DFT results

1. La2Ni2Te (R-3m, rhombohedral): DFT-r2SCAN resistivity ρ at 300 K 82.5 μΩ cm
2. PbGeAs2 (I-42d): HSE06+D3 volumetric mass density 7.30 g/cm^3, energy relative to competing phases 151 meV per atom
3. CaO (Cmmm, orthorhombic): DFT-HSE06 computed VBM–CBM gap 4.13 eV; vs experiment: CaO (Fm-3m): band gap = 7.0 eV
4. Ag4Mn3O8 (P4_12_12, tetragonal), temperature: 300, mass of: Ag, mass: 9.0: Boltzmann equation in r2SCAN+U, with Ag's mass set to 9 (remark: without scattering by spins) average lattice thermal conductivity at room temperature (BTE, r2SCAN+U) with the atomic mass of one element changed 2.65 W m-1 K-1, phonon thermal conductivity κph in the best heat-conducting direction at room temperature with the mass of one atomic species altered (Boltzmann transport, r2SCAN with a Hubbard U correction) 2.79 W m-1 K-1, r2SCAN+U BTE phonon thermal conductivity κph in the direction of poorest heat conduction at room temperature, with one element's atomic mass changed 2.36 W m-1 K-1, max/min anisotropy of κ_lat at room temperature from the r2SCAN+U phonon BTE with mass substitution on one element 1.18, r2SCAN+U BTE mean phonon thermal conductivity κph at room temperature with no isotope disorder and the mass of one element substituted 2.65 W m-1 K-1, lattice thermal conductivity along the a axis at room temperature from the Boltzmann transport equation using r²SCAN+U, with the mass of one element altered 2.79 W m-1 K-1
5. Sc2PdB3C3Bi (P-6): DFT-r2SCAN formation enthalpy -0.45 eV atom⁻¹
6. TiO2 (P42/nmc): DFT-r2SCAN formation enthalpy -3.21 eV atom⁻¹; vs experiment: TiO2 (phase not stated): formation enthalpy = -944.7 kJ/mol (298 K)
7. ordered CdSe0.5S0.5 (I-42d, tetragonal): DFT-HSE06 computed direct band gap 1.75 eV, computed band gap with SOC 1.68 eV
8. KTaSb2O6 (P-3m1, trigonal): DFT-r2SCAN modulus of rigidity 16 GPa, Young modulus 41 GPa
9. ScSb(BO3)2 (R-3): DFT-r2SCAN atomic volume 11.1 A^3/atom
10. orthorhombic GeSe, (001)-oriented surface: r2SCAN+rVV10 surface energy γ 0.35 J/m²
11. Pb3Se2S (P6_3/mmc, hexagonal): r2SCAN+rVV10 atomic volume 28.2 A^3/atom
12. Hf3Ti4GeO16 (P2/c): DFT-r2SCAN formation enthalpy -3.30 eV atom⁻¹
13. W3O6(P2O7) (P-62m): PBEsol, from the Fermi surface ⟨ωp⟩ 2.76 eV
14. NaFeS2 (C2/c, monoclinic): DFT-HSE06 computed VBM–CBM gap 2.55 eV
15. Mg3H4O (P3m1, trigonal): r2SCAN+rVV10 volumetric mass density 1.83 g/cm^3, energy relative to competing phases 66 meV per atom, atomization energy per atom 3.10 eV atom⁻¹
16. CuSbTe3 (R3m, rhombohedral): r2SCAN+D4 magnetic moment per atom 0.00 μB per atom
17. LiGaTe2 (Pna2_1, orthorhombic): r2SCAN+rVV10 atomic volume 29.6 A^3/atom
18. AgMg2InTe4 (I-42m, tetragonal): DFT-HSE06 hole Fermi surface complexity factor (HSE06) 1.9, HSE06 hole effective mass along the lightest direction 0.67 m_0, mh* in the heaviest direction (HSE06) 0.74 m_0, minimum same-k energy spacing between the topmost valence band and the next near the valence band maximum in HSE06 0.00 eV, assured hole complexity factor calculated with the HSE06 hybrid functional 1.9, assured m*_DOS,h (HSE06) 1.04 m_0
19. ZnCN2 (R-3m), (11-20) surface: r2SCAN+rVV10 surface energy γ 0.71 J/m²
20. Hg3V2O6 (P-1, triclinic): HSEsol atomic volume 15.7 A^3/atom
21. RhPdBeAl5 (P-6m2, hexagonal): DFT-r2SCAN magnetic moment per atom 0.00 μB per atom
22. Ba3Ca4Ru (C2/m, monoclinic): DFT-r2SCAN B0 12 GPa
23. Pt2TeSe (R3m): r2SCAN, intrinsic part, bands filled at 300 K spin Hall conductivity (r2SCAN) 57 ħ/e S/cm, unconventional spin Hall conductivity (r²SCAN, spin polarisation along the spin flow) 160 ħ/e S/cm
24. CdMn7In16O32 (P-43m, cubic): r2SCAN+U magnetic moment per atom 0.09 μB per atom
25. Ti2MnNi3Sb3 (Amm2, orthorhombic): DFT-r2SCAN (remark: the magnetic order is undecided) maximum local magnetic moment 3.95 μB, Js 0.00 T, absolute DOS spin polarization at EF 0.00 %, energy of the lowest non-ferromagnetic order relative to the ferromagnetic state 0.0 meV per magnetic atom
26. Hf2(BO4)(PO4) (I-4m2, tetragonal), temperature: 300, grain: 20, mass of: B, mass: 31.0: Boltzmann equation in r2SCAN, with B's mass set to 31 direction-averaged κL (20 nm grains, 300 K, r²SCAN phonon BTE, one element's mass changed) 4.50 W m-1 K-1
27. SrCaTa2Nb2O12 (P-3): r2SCANh high-frequency dielectric constant 3.81, lowest zone-centre optical mode frequency 64 1/cm, ω_max(Γ) with LO–TO splitting 801 1/cm
28. CsBaSb (P-43m, cubic): DFT-r2SCAN volumetric mass density 4.29 g/cm^3, atomization energy per atom 2.68 eV atom⁻¹
29. TbNiAl2 (Cmcm): DFT-PBEsol (remark: 4f moments left out) magnetic moment per atom 0.00 μB per atom; vs experiment: saturation moment per atom = 1.75 μB (MgCuAl2 type, polycrystal, 2 K, in 90 kOe field, magnetization)
30. NdNi2Si2 (I4/mmm, tetragonal), (112)-oriented surface, without spin polarization: DFT-PBEsol surface energy γ 1.79 J/m²
31. PbBi6O12 (P-1, triclinic): r2SCAN, from the elastic constants longitudinal sound velocity vl (polycrystalline average) 3.55 km s⁻¹, vt (polycrystal) 1.89 km s⁻¹, Debye characteristic temperature from elastic data 249 K
32. ZnSb2 (P2_1/c, monoclinic), temperature: 600, bands: hse06, carriers: electrons, doping: 19: r2SCAN's bands fitted to HSE06's (with spin-orbit coupling) E_CBM − E_VBM of the bands used (HSE06+SOC) 0.79 eV